With r2SCAN+U+rVV10, we obtain for rhombohedral Na₂TlMnCl₆ in R3 a mean Bader charge on sodium atoms of 0.89 e, a mean Bader charge on thallium atoms of 1.05 e, a mean Bader charge on manganese atoms of 1.46 e and a mean Bader charge on chlorine atoms of -0.71 e.